First-principles data

Task: estimate the r²SCAN+rVV10 result for monoclinic cesium plutonyl chloride (C2/m, No. 12).
Answer: mean phonon frequency (Cs) 57 cm-1, mean phonon frequency (Pu) 128 cm-1, mean phonon frequency (O) 417 cm-1 and mean phonon frequency (Cl) 147 cm-1

Q: What does r²SCAN give for CuSnIrS4 (Imma)?
A: The mean phonon frequency (Cu) is 109 cm-1, the mean phonon frequency (Sn) is 148 cm-1, the mean phonon frequency (Ir) is 154 cm-1 and the mean phonon frequency (S) is 298 cm-1.

Task: estimate the r²SCAN+rVV10 result for cotunnite-type barium bromide chloride.
Answer: mean phonon frequency (Ba) 82 cm-1, mean phonon frequency (Br) 102 cm-1 and mean phonon frequency (Cl) 126 cm-1

Q: What does r²SCAN give for Sr11In3Ga4 (Fm-3m)?
A: The mean phonon frequency (Sr) is 85 cm-1, the mean phonon frequency (In) is 71 cm-1 and the mean phonon frequency (Ga) is 115 cm-1.

Q: What does r²SCAN give for monoclinic Fe3Ga4 (C2/m, No. 12)?
A: The mean phonon frequency (Fe) is 207 cm-1 and the mean phonon frequency (Ga) is 154 cm-1.

Q: What does r²SCAN+rVV10 give for trigonal CaMg5Sb4 (P-3m1, No. 164)?
A: The mean phonon frequency (Ca) is 149 cm-1, the mean phonon frequency (Mg) is 203 cm-1 and the mean phonon frequency (Sb) is 103 cm-1.

Q: What does r²SCAN+U give for BaNi(SeO3)2 (C2/c)?
A: The mean phonon frequency (Ba) is 93 cm-1, the mean phonon frequency (Ni) is 196 cm-1, the mean phonon frequency (Se) is 264 cm-1 and the mean phonon frequency (O) is 424 cm-1.

Q: What does r²SCAN+rVV10 give for monoclinic IrS8Sn3 (C2/m, No. 12)?
A: The mean phonon frequency (Sn) is 130 cm-1, the mean phonon frequency (Ir) is 136 cm-1 and the mean phonon frequency (S) is 262 cm-1.

Q: What does r²SCAN give for tetragonal ordered Mg0.5Hg0.5S (I-42d, No. 122)?
A: The mean phonon frequency (Mg) is 257 cm-1, the mean phonon frequency (Hg) is 56 cm-1 and the mean phonon frequency (S) is 238 cm-1.

Q: What does r²SCAN+rVV10 give for TeO2 (C2/c)?
A: The mean phonon frequency (Te) is 177 cm-1 and the mean phonon frequency (O) is 436 cm-1.

Task: estimate the r²SCAN result for orthorhombic aluminum titanate (Cmc2_1, No. 36).
Answer: mean phonon frequency (Al) 406 cm-1, mean phonon frequency (Ti) 351 cm-1 and mean phonon frequency (O) 491 cm-1

Task: estimate the r²SCAN result for orthorhombic gallium oxide (Pbcn, No. 60).
Answer: mean phonon frequency (Ga) 232 cm-1 and mean phonon frequency (O) 487 cm-1

Task: estimate the r²SCAN result for quaternary Heusler CoFeMnSi.
Answer: mean phonon frequency (Mn) 260 cm-1, mean phonon frequency (Fe) 240 cm-1, mean phonon frequency (Co) 235 cm-1 and mean phonon frequency (Si) 315 cm-1

Q: What does r²SCAN give for tetragonal B2CNi2Pr (I4/mmm, No. 139)?
A: The mean phonon frequency (Pr) is 130 cm-1, the mean phonon frequency (Ni) is 197 cm-1, the mean phonon frequency (B) is 534 cm-1 and the mean phonon frequency (C) is 611 cm-1.

Q: What does r²SCAN give for Cu2CdGeTeS3 (Cm)?
A: The mean phonon frequency (Cu) is 112 cm-1, the mean phonon frequency (Cd) is 95 cm-1, the mean phonon frequency (Ge) is 193 cm-1, the mean phonon frequency (Te) is 122 cm-1 and the mean phonon frequency (S) is 256 cm-1.

Q: What does r²SCAN give for cubic Ag4O4STe (P2_13, No. 198)?
A: The mean phonon frequency (Ag) is 87 cm-1, the mean phonon frequency (Te) is 109 cm-1, the mean phonon frequency (S) is 648 cm-1 and the mean phonon frequency (O) is 469 cm-1.